Simulation summary

reaction SiCl$_3$(NiPr$_2$)(g) + e⁻ → SiCl$_2$(NiPr$_2$)⁺(g) + Cl(g) + 2e⁻ by PBE0-D3(BJ)//ωB97X-D3(BJ) (remark: not checked against measurements) -> minimum energy thermochemically required for the reaction at 0 K 11.08 eV
180° ferroelectric domain wall parallel to (010) in the polar orthorhombic (Pca2_1) phase of HfO$_2$, with the tetragonal pattern reversed and the polar layers shifted by half a cell, strained across the polar axis by 0% along a and -1.5% along b by r²SCAN+rVV10 (remark: not checked against measurements; the cell's two walls differ) -> σ$_{DW}$ 298.1 mJ/m², barrier for the whole wall to move one step, with oxygen staying in its cation tetrahedron 612.8 mJ/m², intrinsic coercive field for rigid wall motion at 0 K, with O atoms staying within their cation tetrahedra 49 MV/cm
isolated Li atom on free-standing monolayer 1H-MoS$_2$ stretched biaxially by 4%, with two closest-spaced S vacancies on opposite faces by rev-vdW-DF2 on r²SCAN+rVV10 geometries (remark: the same calculation in r2SCAN+rVV10 missed its lab check) -> E$_{sheet}$ + E$_{free}$ atom − E$_{sheet}$+atom at the most stable site 2.69 eV, energy at the penetration transition state, referenced to the free atom -0.05 eV, most favourable site energy, adatom on the perfect sheet taken as zero -0.37 eV, energy relative to an adatom on the pristine sheet at the transition state for passing through 2.26 eV
Re substituting for Mo adjacent to V_Te in free-standing monolayer 2H-MoTe$_2$ by HSE (remark: may be a broken-symmetry spin state; such sites, shapes and spins missed their lab check) -> spin magnetic moment per supercell, charge state 0 1 μ_B
amorphous In-Ga-Zn oxide (In:Ga:Zn = 5:1:6), In atom (neighbours O at 2.13, 2.14, 2.23, 2.23, 2.25 and 2.43 Å; nearest metal Zn at 3.29 Å; 3.11 Å from the defect) at interstitial H (charge 0; as H on metal; nearest metals Ga at 1.8 Å, Zn at 2.6 Å, Zn at 2.7 Å, Ga at 2.7 Å and In at 3.1 Å) by HSE06 on r²SCAN geometries (remark: a learned potential made the glass; this method's Ga and In couplings were 30 to 70% too small in two measured radicals; the isotropic part lacks core polarization; this form is never the stable one in HSE06) -> ¹¹⁵In isotropic hyperfine coupling constant -45.5 MHz, A$_{min}$(¹¹⁵In) (hyperfine principal value of smallest magnitude) -44.2 MHz, principal value of A(¹¹⁵In) with the second-largest magnitude -44.4 MHz, ¹¹⁵In HFCC (largest-magnitude principal component) -47.8 MHz
GaN in P6$_3$mc, Ga vacancy at the threading edge (a-type) dislocation, Burgers vector 1/3⟨11-20⟩, line along [0001], glide plane (1-100), core structure: 5/7 ring, one defect per 10.4 Å of line by dielectric-dependent r²SCAN hybrid on r²SCAN geometries (remark: the same calculation in r2SCAN missed its lab check in Si) -> binding energy of the defect to the dislocation, positive for attraction, Fermi level 51% of the way from VBM to CBM, charge state +1 at the core vs -1 in the bulk 5.22 eV
O interstitial in amorphous In-Ga-Zn-O (In:Ga:Zn = 2:3:1), at a site where it rests at charge 0 as a peroxide ion, with O bonded to In at 2.12 Å, In at 2.19 Å, and O bonded to Ga at 2.00 Å, Ga at 2.03 Å by HSE (remark: a learned potential made the glass; not checked against measurements, and a related check on crystals missed; a single hole may be bound too weakly; one site in one model) -> effective correlation energy U -0.60 eV
substrate-free ZrO$_2$ film 8 cation layers thick, cut parallel to the (011) plane of the monoclinic P21/c crystal, relaxed in-plane lattice parameters, as-cut surface areas, clean surfaces by r²SCAN on r²SCAN+rVV10 geometries (remark: not checked against measurements) -> surface energy γ (mean of both faces) 1.6 J/m², relative energy with the bulk monoclinic (P21/c) phase set to zero 464.6 meV per cation, abs. face-to-face vacuum-level offset 0.00 eV
a-InGaZnO (In:Ga:Zn = 3:1:1) with one O atom replaced by Cl, O site, d(In–O) = 2.06, 2.06, 2.17 Å in the defect-free cell by DD-PBE0 (remark: a learned potential made the glass; not checked against measurements; one site in one model; includes a lasting rearrangement of the glass) -> charge-state transition level (-/+) under the CBM -0.29 eV
amorphous phase of AlN, one H2 molecule, at the bottleneck of one simulation cell, within a ring of 3 Al and 3 N, centered 1.63 Å from the nearest atom of the unperturbed glass, shortest contact H···N 1.67 Å by r²SCAN on r²SCAN+rVV10 geometries (remark: not checked against measurements; a learned potential made the glass; for the intact gas, which may also react with the glass) -> permeation barrier (highest point on the lowest-barrier path through the glass, relative to the free gas) 5.00 eV, overall diffusion barrier along the optimal minimum-energy path (MEP) through the glass, referenced to the lowest-energy site 4.30 eV
MoHF$_4$···BH$_2$F product complex formed by gas-phase ligand exchange between MoF$_5$ and BH$_3$, calculated as a doublet by PW6B95-D3(BJ)//ωB97X-D3(BJ) (remark: not checked against measurements) -> H − H(separated reactants) at 298 K -92.2 kJ/mol
non-crystalline InGaZnO$_4$ formed by cooling at 3 kelvin per picosecond, O atom (bonded to 2 Ga and 1 Zn; 3.49 Å from the defect) at an O vacancy holding two H (charge +2; as one H on metal and a hydroxyl; the missing O was bonded to 2 In and 1 Ga; nearest metals Ga at 1.9 Å, In at 2.0 Å, In at 2.3 Å, Ga at 3.3 Å and Zn at 3.6 Å) by HSE06 on r²SCAN geometries (remark: such values missed their lab check; a learned potential made the glass) -> electric quadrupole coupling constant C_Q of the O-17 nucleus 5.55 MHz